Computed values

According to r2SCAN meta-GGA, γ′-Fe4N (space group Pm-3m) has a number of 3d electrons per iron atom in filled states of 6.6, a centroid of the occupied Fe 3d PDOS (EF = 0) of -3.01 eV, a number of 2p electrons per nitrogen atom in filled states of 4.4 and a centroid of the occupied N 2p PDOS (EF = 0) of -6.92 eV.
At the r2SCAN+rVV10 level, AgY₄TeSe₂ (space group No. 10) shows a spectral width of the hyperbolic regime of 0.00 eV and an average interband ε₂ between 800 and 2500 nm of 24.
According to r2SCAN+U, Co₄Gd₂Ba₂O₁₁ (space group No. 10) has an elastic tensor component C11 of 247 GPa, an elastic tensor component C12 of 83.2 GPa, an elastic tensor component C13 of 80.5 GPa, an elastic tensor component C22 of 264 GPa, an elastic tensor component C23 of 129 GPa and an elastic tensor component C33 of 244 GPa.
At the r2SCAN+rVV10 level, PaCu₂Ba₂Se₅ (space group No. 12) shows a [101̄]-direction electron mass of 0.46 m_e, a me* along b of 0.66 m_e and an electron m* at 22° relative to [101] of 1.2 m_e.